formula & space group & system & functional & remark & result \\
\hline
reaction NH$_3$* + F* → NH$_2$* + HF* on the N/Ti-terminated TiN(100) surface & - & - & rev-vdW-DF2 & this method missed its lab check; freeing the products takes more than this barrier; a lower minimum lies just before the saddle; a reactant or product has no intact minimum & activation barrier from reactants adsorbed at infinite separation 1.81 eV \\
amorphous In-Ga-Zn oxide (In:Ga:Zn = 1:2:1) & - & O atom (of a hydroxyl; neighbours Ga at 2.03 Å (which has 5 O), Ga at 2.05 Å (5 O), Zn at 2.22 Å (5 O); H at 0.981 Å; 0.98 Å from the defect) at interstitial H (charge +1; as a hydroxyl; nearest metals Ga at 2.4 Å, Ga at 2.4 Å, Zn at 2.4 Å, Ga at 2.7 Å and Zn at 2.9 Å), 1 eV broadening, energy scale calibrated to ZnO's measured peak & LAK with a full core hole on r2SCAN geometries & not checked against measurements; a learned potential made the glass & O K-edge absorption cross section at the 1st of 3 peaks 1.26 Mb; peak absorption cross section at the oxygen K edge (2nd peak out of 3) 0.88 Mb; O K-edge XAS peak height (absolute cross section, 3rd of 3 peaks) 0.97 Mb \\
CH$_2$N* dissociation to HCN* + H* over Si-terminated HfSi(210) (lattice constants b < c < a) & - & - & RPBE//rev-vdW-DF2 & not checked against measurements & ΔE$_r$ (each adsorbed species calculated separately) 0.77 eV \\
reactant complex of the gas-phase reaction Ru(C2H5)Cp(CO) + Si(OH)3(Si(OH)3) → Ru(Si(OH)3)2(C2H5)Cp(CO) & - & singlet; second reactant: a molecular model of an oxygen vacancy, which is an Si-Si bond; surface modeled: silica & ωB97X-D3(BJ) & - & relative entropy at 298 K and 1 bar (vs. separated reactants) -193.5 J/(mol K); net charge of the first reactant fragment from Hirshfeld population analysis 0.10 e \\
amorphous In-Zn-O with In:Zn = 1:3 & - & O atom (bonded to 3 In and 1 Zn; 2.96 Å from the defect) at an O vacancy holding one H (charge +1; as H on metal; the missing O was bonded to 2 In and 2 Zn; nearest metals In at 2.1 Å, Zn at 2.2 Å, In at 2.5 Å, Zn at 2.7 Å and Zn at 2.7 Å) & LAK on r2SCAN geometries & such values missed their lab check; a learned potential made the glass & oxygen-17 quadrupolar coupling C_Q 2.40 MHz \\
the gas-phase dissociation InH(NMe3) → In(NMe3) + H & - & - & B2GP-PLYP-D3(BJ)//ωB97X-D3(BJ) & not checked against measurements & bond dissociation energy D_0 2.51 eV \\
amorphous InGaZnO$_4$ quenched at 270 K/ps & - & O atom (bonded to 2 In and 2 Zn; 3.24 Å from the defect) at interstitial H (charge -1; as H on metal; nearest metals Ga at 1.5 Å, Zn at 2.5 Å, In at 2.6 Å, Zn at 2.9 Å and In at 3.3 Å) & DFT (r2SCAN) & not checked against measurements; a learned potential made the glass; usually not the lowest form at this charge; without the cell's charged background, about 0.2 eV higher per unit of positive charge; with the core hole its sign may differ & initial-state O 1s core-level shift (CLS) from the mean O binding energy in the defect-free film -0.59 eV; O 1s binding energy shift in the initial-state approximation, relative to the same atom without the defect -0.05 eV \\
α-Si$_3$N$_4$ & - & Ir dopant on a Si site (Ir$_{\mathrm{Si}}$), 6c site, 4 N neighbors, mean distance 1.74 Å, chemical potentials giving the lowest formation energy: Δμ(Ir) = -0.07 eV, Δμ(Si) = -1.6 eV (elemental references) & r2SCAN with HSE06 band edges & not checked against measurements & defect formation energy of the +1 charge state for E$_F$ at the valence band edge 3.54 eV; defect formation energy of the 0 charge state for E$_F$ at the valence band edge 5.85 eV; defect formation energy of the -1 charge state for E$_F$ at the valence band edge 9.24 eV; defect formation energy of the -2 charge state for E$_F$ at the valence band edge 13.57 eV; formation energy (E$_F$ = E$_g$/2) 5.85 eV \\
amorphous In-Zn oxide (In:Zn = 1:1) & - & In atom (neighbours O at 2.16, 2.22, 2.22, 2.25, 2.26 and 2.28 Å; nearest metal Zn at 2.89 Å; 4.84 Å from the defect) at an O vacancy (charge +1; the missing O was bonded to 1 In and 2 Zn; nearest metals Zn at 1.7 Å, Zn at 2.0 Å, In at 2.4 Å, In at 3.4 Å and Zn at 3.6 Å) & DFT (r2SCAN) & a learned potential made the glass; the structure isn't a minimum in HSE06; it may ionize in a larger cell; this form is never the stable one in HSE06 & s-orbital spin population in the atom's PAW sphere 0.004 electrons; α minus β p-electron population in the atom's PAW sphere 0.001 electrons; n$_d$↑ − n$_d$↓ in the atom's PAW sphere 0.000 electrons \\
gas-phase reaction Ti(NCO)(OMe)3 → Ti(OMe)3 + NCO & - & - & r2SCAN-D4//PBE0-D3(BJ) & not checked against measurements & bond dissociation enthalpy (BDE) at 298 K 438.7 kJ/mol \\
amorphous In-Ga-Zn-O (In:Ga:Zn = 1:4:1) & - & O atom (neighbours Ga at 1.89 Å (which has 4 O), Ga at 1.98 Å (4 O), Ga at 1.98 Å (4 O), In at 2.57 Å (5 O); 2.51 Å from the defect) at an O vacancy (charge +2; the missing O was bonded to 2 In and 1 Ga; nearest metals Ga at 2.2 Å, In at 2.5 Å, In at 2.6 Å, Ga at 3.1 Å and In at 3.4 Å) & LAK on r2SCAN geometries & such values missed their lab check; a learned potential made the glass & oxygen-17 quadrupolar coupling C_Q 3.36 MHz; electric-field-gradient (EFG) asymmetry η 0.52 \\
O interstitial near the amorphous SiO$_2$/amorphous InGaZnO$_4$ interface & - & 1.6 Å inside a-SiO$_2$ from interface 2, coordinated by 2 O (q = +2) or 2 Si (q = -2), E$_F$ = E$_V$ of a-InGaZnO$_4$, O$_2$ molecule reference & DFT (r2SCAN) & one site in one model; not converged with the cell's size; not checked against measurements & ΔE$_f$, charge state 0 1.26 eV \\
methylated amorphous SiO$_2$ with 2.8 Si-CH$_3$/nm² and 1.4 OH/nm² (model of SiOCH) & - & reaction O-H* + GeH4 → O-GeH3* + H2, in-plane cell area 1.45 nm² & r2SCAN+rVV10 & not checked against measurements; one patch of a glass that a learned potential made; the slab may have a lower form & ΔE$_{rxn}$ (separated reactants → adsorbed products) -0.34 eV; E(separated products) − E(separated reactants) -0.29 eV; desorption energy of the gaseous by-product 0.06 eV \\
Cu(111) with adsorbed CH$_2$F$_2$ and no other surface species or termination layer & - & molecular adsorbate, areal density 1.14 nm⁻² & r2SCAN+rVV10 & - & closest nonbonded contact between adsorbate F and surface Cu 2.87 Å; largest-magnitude change in C-F bond length on adsorption (signed) 0.005 Å; largest-magnitude change in C-H bond length on adsorption (signed) 0.003 Å \\
the gas-phase dissociation MeNHNH2⁺ → NH2NHCH2⁺ + H & - & parent molecule: methylhydrazine & ωB97M-V//ωB97X-D3(BJ) & not checked against measurements & dissociation energy (T = 0 K) 2.38 eV \\
L12 MgAg3 & Pm-3m & r2SCAN structure & r2SCAN + spin-orbit coupling & - & average Fermi velocity 14.0 ×10⁵ m/s \\
deposition of solid Ru from gaseous Ru(PF$_3$)$_5$ and N$_2$O by Ru(PF$_3$)$_5$ + 5 N$_2$O → Ru + 5 POF$_3$ + 5 N$_2$, with all other species gaseous & - & - & rev-vdW-DF2 & this method missed its lab check, putting depositions too far uphill & electronic reaction energy ΔE$_r$ -12.93 eV; reaction free energy ΔG(T = 200 °C, p$_i$ = 1 bar for each gas) -15.96 eV; reaction free energy ΔG(T = 300 °C, p$_i$ = 1 bar for each gas) -16.53 eV; reaction free energy ΔG(T = 400 °C, p$_i$ = 1 bar for each gas) -17.09 eV \\
c-In$_2$O$_3$ & - & complex formed by a C dopant on an O site and a N dopant on an O site (C$_{\mathrm{O}}$–N$_{\mathrm{O}}$), charge +3, atom: In with 3 O at 2.16 to 2.34 Å and 1 N at 2.24 Å, 1.6 Å from the defect & DFT (r2SCAN) & - & In Bader charge q (ground state) 1.14 e; Bader charge difference Δq of In (defective minus pristine crystal) -0.79 e \\
pristine W(110) & - & reaction HfCp(NMe2)3 → C11H22HfN3* + H* (by C-H scission; HfCp(NMe2)3 = (cyclopentadienyl)tris(dimethylamido)hafnium) at a full inhibitor layer of 2,2,6,6-tetramethyl-3,5-heptanedione (enol) (bound by Hthd → C11H19O2* + ½ H2; 1.3 per nm²), less one molecule per cell,, in-plane cell area 1.48 nm² & r2SCAN+rVV10 & - & q$_B$(reacting W, TS) from Bader charge analysis 0.17 e; q$_B$(reacting C, TS) from Bader charge analysis 0.15 e; q$_B$(reacting H, TS) from Bader charge analysis -0.15 e \\
cubic Sc$_2$O$_3$ & - & W dopant on a Sc site (W$_{\mathrm{Sc}}$), at the 8a Wyckoff position with 6 O nearest neighbours, average distance 2.12 Å & DD-RSH-CAM & - & most positive stable charge state 3 e; lower limit of the stable charge states -1 e \\
gaseous SnH(NH2)3 & - & name: triamidohydridotin & B2GP-PLYP-D3(BJ)//ωB97X-D3(BJ) & not checked against measurements & vertical ionization energy 9.04 eV; IE_ad 8.41 eV \\
gas-phase reaction Ti(MeCp)(NMe2)3 → Ti(MeCp)(NMe2)2 + NMe2 & - & - & a collision-limit estimate on r2SCAN-D4//PBE0-D3(BJ) & not checked against measurements & log10 of the upper-bound first-order rate constant (s⁻¹) in the high-pressure limit at 200 °C -9.7; log10 of the upper-bound first-order rate constant (s⁻¹) in the high-pressure limit at 300 °C -4.5; log10 of the upper-bound first-order rate constant (s⁻¹) in the high-pressure limit at 400 °C -0.8 \\
rock salt Ga0.75Sc0.25N with B on 4.17% of the cation sites & - & stress-free, one quasi-random Ga34Sc12B2N48 cell & r2SCAN+rVV10 & - & mean net Bader charge of Ga 1.71 e; mean net Bader charge of Sc 1.92 e; mean net Bader charge of B 2.24 e; mean net Bader charge of N -1.78 e \\
m-HfO$_2$ & - & complex formed by the H interstitial and the H interstitial (H$_{\mathrm{i}}$–H$_{\mathrm{i}}$), total magnetization (μB): 1 for q = +1, 0 for q = 0, metastable minimum for q = +1 & DD-r2SCAN & one charge is never the lowest (negative U); one vibration describes it poorly; such values missed their lab check & 1D effective phonon energy ħΩ, charge +1, +1/0 CCD 92 meV; Huang–Rhys factor S for relaxation in charge state 0 from the geometry of charge state +1 51; 1D effective phonon energy ħΩ, charge 0, +1/0 CCD 92 meV \\
Nb_Ta in a-Ta$_{36}$Si$_{14}$N$_{50}$ & - & site-averaged & DFT (r2SCAN) & not checked against measurements; a learned potential made the glass; only 1 site gave a value; sites were chosen for an easy hop of the host's atom & E$_b$(solute–V_Ta), neighbouring pair, positive for attraction -0.14 eV; activation barrier for a jump into an adjacent vacant Ta site 0.71 eV; Q − Q$_{self}$ for the vacancy hop, with Ta as the self-diffusing atom (barrier difference less binding) -0.16 eV \\
the reaction BH2N(C(CH3)(NCH3))(CH3)* → BHN(C(CH3)(NCH3))(CH3)* + H* on Co(0001) & - & - & r2SCAN+rVV10//rev-vdW-DF2 & the same calculation in rev-vdW-DF2 missed its lab check & activation energy from the adsorbed reactant 0.49 eV; transition-state level on the energy profile, with the gas-phase reactant as zero -2.24 eV \\
SiMe3Cl adsorbed on GaN(0001), with NH2 on three in four of the top Ga atoms and NH3 on the rest & - & molecular adsorbate, areal density 0.95 nm⁻² & r2SCAN+rVV10 & the slab has an unscreened polarization field & Q$_{Bader}$(adsorbate), net 0.00 e; adsorbate-induced shift of the vacuum level -0.39 eV \\
gaseous RuH(PF3)4 & - & name: hydridotetrakis(trifluorophosphine)ruthenium & ωB97X-D3(BJ) & - & ruthenium–hydrogen distance 1.640 Å; distance from the Ru centre to the nearest ligand P atom 2.171 Å; longest Ru–P distance from the central atom to a ligand 2.222 Å; min ∠H-Ru-P 79 °; maximum H-Ru-P angle 172 °; θ$_{min}$(P–Ru–P) 96 ° \\
the gas-phase ion-pair formation e⁻ + AsH2(OEt) → AsH2⁻ + OEt⁺ (rearranged) + e⁻ & - & - & PBE0-D3(BJ)//ωB97X-D3(BJ) & not checked against measurements & thermochemical threshold at 0 K 7.89 eV \\
NH* + O* → OH* + N* on the silicon-terminated (110) surface of Mo$_3$Si & - & - & RPBE//rev-vdW-DF2 & - & activation barrier from reactants adsorbed at infinite separation 0.74 eV \\
amorphous Ga-Zn oxide (Ga:Zn = 1:2) & - & Zn atom (bonded to 4 O; 3.51 Å from the defect) at an O vacancy holding one H (charge -1; as H on metal; the missing O was bonded to 2 Ga and 1 Zn; nearest metals Zn at 1.6 Å, Ga at 1.8 Å, Zn at 3.0 Å, Ga at 3.2 Å and Zn at 3.3 Å) & LAK on r2SCAN geometries & such values missed their lab check; a learned potential made the glass; metals trap two of the electrons, and in HSE06 such forms are almost never as stable as charge +1; the sign means little, as η is near 1 & ⁶⁷Zn quadrupole coupling constant (C_Q) 22.7 MHz \\
bare Rh(111) surface & - & C atom (in C6H18HfN3; bonded to 3 H and N; C-N 1.47 Å; one of 5 alike) of the adsorbed product of the step Hf(NMe2)4 → Hf(NMe2)3* + NMe2*, areal coverage of 1.01 per square nanometer & r2SCAN ΔSCF on r2SCAN+rVV10 geometries & its lab check passed, but had no case like this; the product may have lower forms & E$_B$(C 1s) (E$_F$ = 0, calibrated to one experimental line) 285.38 eV \\